We ran r2SCAN+rVV10 on a surface Ir atom (bonded to 9 Ir, and to Br of the adsorbate; 1.2 Å below the adsorbate-free surface's top heavy atom; one of 2 alike) beside reacted Br2 (split into 2 × Br (on Ir)) on Ir(111) surface with a 1/4 ML (2×2) oxygen overlayer in fcc hollow sites (adsorbed at a surface density of 0.98 × 10¹⁴ per cm²) (remark: other products may be lower) and found that its shortest bond length Ir-Ir is 2.71 Å, its longest bond length Ir-Ir is 2.74 Å and its bond length Ir-Br (to the adsorbate) is 2.43 Å.